Computed values

compound; space group; case; method; remark; result
clean (0001) surface of β-Si₃N₄; -; "surface N atom (bonded to 3 Si; 0.4 Å below the adsorbate-free surface's top heavy atom) beside reacted CHF3 (split into CHF (on N) and 2 × F (on Si)), coverage 0.67 per nm²"; r²SCAN ΔSCF on r²SCAN+rVV10 geometries; "its lab check passed, but had no case like this; the surface is metastable, as it has a lower form; other products may be lower"; "binding energy E_b of the nitrogen 1s level with respect to the vacuum level of the surface without adsorbates (calibrated to one measured line) 403.37 eV; binding energy offset of the nitrogen 1s photoemission peak from the substrate's own peak 0.73 eV; initial-state contribution to the N 1s core-level shift relative to the substrate peak 1.10 eV; final-state contribution to the N 1s core-level shift relative to the substrate peak -0.37 eV"
amorphous SiO₂ with 4.1 × 10¹⁴ F atoms/cm²; -; etch step (*O)3SiF + HF(g) + H2O(g) → (*O)2SiF2 + *OH + H2O(g) (HF breaking the Si-O back bond, with H2O as the proton's relay), at the Si that starts bonded to F at 1.56, O at 1.61, O at 1.62 and O at 1.64 Å, whose 1.64 Å bond breaks, 1.45 nm² cell; HSE06-D3(BJ)//r²SCAN+rVV10; "one edge is a state of the slab's back; one patch of a glass that a learned potential made; one site of one small amorphous model; the surface is metastable, as it has a lower form"; "calculated initial thin-slab band gap including surface states 7.63 eV; vacuum-referenced highest occupied eigenvalue of the slab prior to the step -9.82 eV; E_LUMO (slab, before reaction, vs. vacuum) -2.19 eV; calculated electronic gap of the thin slab model at the TS geometry, counting surface states 7.09 eV; calculated post-step slab gap (thin slab, incl. surface states, free of gaseous products) 7.66 eV; highest occupied eigenvalue of the reacted slab, referenced to the vacuum level, with no gas-phase products present -9.87 eV"
reaction of adsorbed CH₃OH with adsorbed F to give adsorbed CH₃O and adsorbed HF on Ru(0001) pre-covered with 11.8 F atoms per nm²; -; 1.02 nm² cell; rev-vdW-DF2; "this method missed its lab check on clean surfaces' barriers; an adsorbed state may be short-lived; only an estimate, as no saddle converged"; activation energy of the reverse reaction from the separately adsorbed products 1.25 eV
AuAl₂; No. 225; Sb dopant on an Au site, rich limits set by the pure elements or spontaneous vacancies, ignoring other compounds; optB86b-vdW on r²SCAN geometries; not checked against measurements; "heat of solution of bulk antimony at the Au-rich limit 2.11 eV; heat of solution of bulk antimony at the Al-rich limit 0.79 eV"
a C vacancy with 4 N in place of 4 Si beside it near the interface of SiO2 on the polar faces of 4H-SiC; -; 3.8 Å into the 4H-SiC from interface 1, the Si face, (0001), of 4H-SiC against SiO2; HISS; "one site in one model; includes a wider rearrangement of the stack; its rebonding leaves an atom further out short of a bond; the same calculation in HSE06 missed its lab check"; E_t − E_v (+4/+3), 4H-SiC 0.20 eV
bare (110) surface of rutile SnO₂; -; recoil ejection of O from the surface, kick 50° from the outward normal at a random open azimuth to the O atom, which has 2 O-Sn bonds to the surface and is outermost, 1.29 nm² cell at 0 K; r²SCAN molecular dynamics; not checked against measurements; "estimated outward kinetic energy E_k retained by the oxygen atom after ejection by a recoil of 7.515 eV 0.12 eV; estimated outward kinetic energy E_k retained by the oxygen atom after ejection by a recoil of 8.709 eV 0.60 eV; estimated outward kinetic energy E_k retained by the oxygen atom after ejection by a recoil of 12.5 eV 2.25 eV"
amorphous 1:4:1 indium-gallium-zinc oxide; -; O atom (bonded to 2 Ga and 1 Zn at 1.87 to 1.93 Å), defect-free, quenched sample 3; HSE06 on r²SCAN geometries; "such values missed their lab check; a learned potential made the glass; the sign means little, as η is near 1"; ¹⁷O quadrupole coupling constant (C_Q) 4.68 MHz
amorphous In-Zn mixed oxide with a molar In-to-Zn ratio of 1:5; -; "O atom (neighbours Zn at 2.02 Å (which has 3 O), Zn at 2.05 Å (4 O), Zn at 2.08 Å (4 O), Zn at 2.11 Å (4 O), Zn at 2.17 Å (4 O); 2.75 Å from the defect) at an O vacancy (charge 0; the missing O was bonded to 4 Zn; nearest metals Zn at 1.7 Å, Zn at 1.8 Å, Zn at 1.9 Å, Zn at 2.1 Å and Zn at 3.2 Å)"; r2SCAN; "not checked against measurements; a learned potential made the glass; it may ionize in a larger cell; with the core hole its sign may differ"; "O 1s binding energy shift in the initial-state approximation, relative to the O mean in the pristine film 0.45 eV; initial-state O 1s core-level binding energy shift relative to the same atom in the defect-free structure 0.29 eV"
the reaction CH3C(O)2CHC(CH3)O* → acac* + O* on Rh(100); -; acac: acetylacetonate; rev-vdW-DF2; this method missed its lab check; activation energy from the adsorbed reactant 0.23 eV
perovskite SrTiO₃:Ba (4 Ba_Sr per 8 f.u.); -; one quasi-random cell, (111) film at -2% biaxial strain, space group Cc; PBEsol; "not checked against measurements; for one orientation of the dopants"; calculated band gap 2.0 eV
shorted MFM stack of RuAl(110)/o-Hf₀.₅Zr₀.₅O₂(001) (Pca21)/RuAl(110); -; 8 cation planes thick, ordered alloy, CsCl-type RuAl strained to fit the film, abrupt single-domain model, polarization counted from cubic fluorite, with 1/2 O added and 1/2 H added for each outermost cation at its top interface, polarized away from the top interface; TASK on r²SCAN+rVV10 geometries; not checked against measurements; change in electron barrier height at the top interface relative to the stoichiometric interface 0.00 eV
reaction Ir(cod)(Cp)* + O* → Ir(cod)* + cyclo[CH(O)CHCHCHCH]* on Ir(100); -; cod: 1,5-cyclooctadiene; harmonic transition-state theory on RPBE//rev-vdW-DF2; "the path may rise further; the barrier may be too low, as DFT didn't follow the whole path; only an estimate, as no saddle converged"; "log10 of the forward rate constant in site⁻¹ s⁻¹ at 200 °C and unit coverages 11.4; log10 of the forward rate constant in site⁻¹ s⁻¹ at 300 °C and unit coverages 11.5; log10 of the forward rate constant in site⁻¹ s⁻¹ at 400 °C and unit coverages 11.6; log10 k_b (s⁻¹ per site, unit coverages) at 300 °C -8.4"
clean monoclinic HfO₂(-111) surface; -; "band of the torsion of CH3 bonded to N (mixed with the skeletal bend at Si bonded to two C, N and O; rock of CH3 bonded to Si; the highest in wavenumber of 3 such; one mode per cell) at the reacting site after the step SiMe2(NMe2)2 → SiMe2(NMe2)* + NMe2*, 1.3 nm² cell"; rev-vdW-DF2; "not checked against measurements; the product may have lower forms"; IR intensity per cell with the field normal to the surface 0.0 km/mol
reaction AlH(N(CH3)2)* → Al(N(CH3)2)* + H* on Al/Cu-terminated θ-CuAl2(101); -; -; RPBE//rev-vdW-DF2; this method puts whole depositions too far uphill; reaction energy E_rxn, non-interacting separate adsorbates -0.11 eV
clean GaAs(111)B-2×2; -; reaction H2O(g) → OH* + H* (dissociative adsorption) at two atoms of one trimer (bare As and bare As), 1.66 nm² cell; rev-vdW-DF2//r²SCAN+rVV10; "not checked against measurements; other bonds change too"; energy of reaction, from isolated reactants to product 1.73 eV
ordered AlSb₀.₇₅As₀.₂₅; No. 215; Sn dopant on an As site, an ordered alloy; HSE06; "spin-orbit coupling matters here, and is left out; not checked against measurements"; "ε(0/1−) − E_v 0.29 eV; E_c − ε(0/1−) 1.14 eV"
2nd intermediate of Ge-O scission in GeO₂ wet etching (etchant HF, water solvent, cluster model Ge(OGeH₃)₂(OH)-OGeH₃); -; "3 further explicit waters, etchant at 1 mol/L, associative path; at this point: adduct"; ωB97M-V/SMD//B3LYP-D4; -; "WBI of the Ge–O bond to the leaving group 0.76; partial charge on the central Ge from IAO population analysis 1.75 e; intrinsic atomic orbital (IAO) charge of the departing oxygen -0.93 e; Wiberg bond index of the newly formed Ge–F bond 0.47"
gaseous RuCpEt(CO); -; name: carbonyl(cyclopentadienyl)(ethyl)ruthenium; binary-encounter-Bethe (BEB) theory on Hartree-Fock orbitals with an ωB97M-V threshold; not checked against measurements; "8 eV total electron ionisation (EI) cross-section 0.0896 Å²; 10 eV total electron ionisation (EI) cross-section 0.847 Å²; 12 eV total electron ionisation (EI) cross-section 2.13 Å²"
Pt(CH₃O)₂F₄ + CH₃OH → Pt(CH₃O)₃F₃ + HF (gas-phase protonolysis); -; -; ωB97X-D3(BJ); -; "ΔS_rxn at 298 K and 1 bar -19.0 J/(mol K); vibrational zero-point term in Δ_rH -5.7 kJ mol⁻¹"
adsorbed W(CO)₆ on 4H-SiC(0001):H with every surface Si site bearing one H; -; coverage 1.02 per nm², intact; r²SCAN+rVV10; -; d_min(O_ads···H_surf), nonbonded 2.78 Å
first transition state in the aqueous cleavage of the Si-O bond of Si(CH2OH)(OH)2-OSiH3 (a cluster model of a low-k film or a silane's monolayer) by HF with H3O⁺; -; "3 further explicit waters, etchant at 1 mol/L, its parts already together, associative path; at this point: Si-F forms and H transfer"; ωB97M-V/SMD//B3LYP-D4; -; "WBI of the Si–O bond to the leaving group 0.65; partial charge on the central Si from IAO population analysis 1.80 e; intrinsic atomic orbital (IAO) charge of the departing oxygen -1.02 e; forming-bond Si–F Wiberg index 0.20"
WO(OH)F₃ + H₂O → WO(OH)₂F₂ + HF (gas-phase protonolysis); -; -; CCSD(T)//ωB97X-D3(BJ); the same calculation in ωB97M-V missed its lab check on transition metals' reaction enthalpies; ΔH of reaction at 298 K 22.5 kJ mol⁻¹
bare Pt(111); -; "C atom (bonded to 3 H and N; one of 2 alike) of intact adsorbed SiMe3(NMe2), coverage 0.94 per nm²"; RPBE ΔSCF on r²SCAN+rVV10 geometries; not checked against measurements; core-level C 1s binding-energy shift (relative to C bonded to 3 H and N in gaseous SiMe3(NMe2), after adding the adsorbate-free surface's work function) -0.58 eV
Co; No. 225; F-O pair (F off-centre on a vacant Co site and interstitial O), 108-site supercell, 2.43 Å apart, sharing no host neighbours, F beside 4 Co, O beside 5 Co; r2SCAN; -; "excess relaxation volume of the pair over the two separated defects combined -1.8 Å³; greatest distance moved by a host atom 0.15 Å; F Bader charge -0.74 e; minimum F-Co distance 2.06 Å; offset Δr(F) from the lattice site 0.82 Å; O Bader charge -1.09 e"